Simulation summary

- H-covered Si(001)-2×1, gain peak (mostly the symmetric B-H stretch of BH2 bonded to two Ge) in the infrared difference spectrum (after less before, reacting groups only, field normal to the surface, 20 cm-1 line width) of the step BH3(g) + H* → BH2* + H2(g) (at a surface Ge atom next to Ge), 2.4 nm² cell: r2SCAN+rVV10 (remark: not checked against measurements; this method's intensities are noisy on Si and Ge, and weak ones by twofold or more; the product may have lower forms) infrared intensity gained (per cell, as that of one line of the same height) 22 km/mol